First-principles data

According to DFT-PBEsol, the point defect Cu_{Ag} in tetragonal SrAg2GaGe in I4mm (1 in 10) has a DOS near EF (about ±0.4 eV) of 0.401 states/eV per atom. At the TASK level, trigonal VPt3Te8 in P-3m1 shows a DOS near EF (about ±0.4 eV) of 0.405 states/eV per atom, a near-EF spin polarization of 44.13 % and a highest spin moment of any atom of 2.419 μ_B. At the DFT-r2SCAN level, the point defect P_{O} (site 2 of 3) in CaTi2O4-type Fe3O4 (1 in 24) shows a DOS near EF (about ±0.4 eV) of 0.404 states/eV per atom, a near-EF spin polarization of 1.76 %, a net μ_spin per cell of 6.736 μ_B and a highest spin moment of any atom of 3.904 μ_B. According to DFT-r2SCAN, the point defect V_{Sn}⁰ in tetragonal MnCo2Sn in P4/mmm (32-atom cell) has a DOS near EF (about ±0.4 eV) of 0.503 states/eV per atom, a near-EF spin polarization of -18.02 %, a net μ_spin per cell of 50.43 μ_B and a highest spin moment of any atom of 3.664 μ_B. According to DFT-HSE06, TiAl in Pmma has a DOS near EF (about ±0.4 eV) of 0.702 states/eV per atom. According to HISS, Nb2Mn3Pt in P63/mmc (remark: doubtful: it relaxed to a cell whose proportions differ from the given one's by over 8%) has a DOS near EF (about ±0.4 eV) of 0.486 states/eV per atom. According to DFT-r2SCAN, monoclinic Cu2Ag3PdSn2 in Pm has a DOS near EF (about ±0.4 eV) of 0.310 states/eV per atom and a ΔE_mix vs. Pmm2 Cu3Ag3Sn2 and Pmm2 Ag3Pd3Sn2 of -11.40 meV per atom. At the r2SCAN+rVV10 level, the point defect Si_{Cu}⁰ (site 2 of 3) in trigonal Sr2NiCu3Si2 in P3m1 (32-atom cell) shows a DOS near EF (about ±0.4 eV) of 0.384 states/eV per atom. According to DFT-PBEsol, tetragonal FeNi14Si in P4/mmm has a DOS near EF (about ±0.4 eV) of 1.299 states/eV per atom, a near-EF spin polarization of -45.05 % and a highest spin moment of any atom of 2.732 μ_B. According to DFT-HSE06, the point defect Zn_{Pt} (5-fold site) in orthorhombic CaPt2GaSi in Cmme (1 in 12) (remark: doubtful: the cells may differ in a second way, such as a distortion that only some of them made, so their differences needn't come from the stated change) has a DOS near EF (about ±0.4 eV) of 0.335 states/eV per atom. According to SOGGA, the point defect H_{i}⁰ in rhombohedral CaCu2Al in R-3m (32-atom cell) has a DOS near EF (about ±0.4 eV) of 0.430 states/eV per atom. At the DFT (LDA) level, the point defect Sb_{Te} (site 2 of 2) in hexagonal ZrTe2 in P63mc (1 in 16) (remark: doubtful: the average over energy may be far from the value at the Fermi level itself, and can even change the other way) shows a DOS near EF (about ±0.4 eV) of 0.354 states/eV per atom. At the DFT-r2SCAN level, quadruple perovskite YCr4Cu3O12 (remark: doubtful) shows a DOS near EF (about ±0.4 eV) of 0.358 states/eV per atom, a near-EF spin polarization of 59.29 % and a highest spin moment of any atom of 1.978 μ_B. According to r2SCAN-L, orthorhombic Sr2Ni4Mg3Zn3 in Cmmm has a DOS near EF (about ±0.4 eV) of 0.521 states/eV per atom. According to MS-PBEl, tetragonal Cu2SiTe4 in I-42m has a DOS near EF (about ±0.4 eV) of 0.589 states/eV per atom. At the r2SCAN+SOC level, the point defect Zn_{Pd} in orthorhombic YPt5Pd2 in Pbam (1 in 8) shows a DOS near EF (about ±0.4 eV) of 0.829 states/eV per atom.